First-principles data

Q: What does rev-vdW-DF2 give for Cd4Br3Cl5 [Pm, #6] (remark: doubtful: it includes the strain energy of another functional's geometry)?
A: The energy of mixing from CdBr2 and CdCl2 in the R-3m structure is 2.954 meV/atom.

Q: What does r2SCAN+D4 give for Cd4BrCl7 [Pm, #6]?
A: The energy of mixing from CdBr2 and CdCl2 in the R-3m structure is 1.889 meV/atom.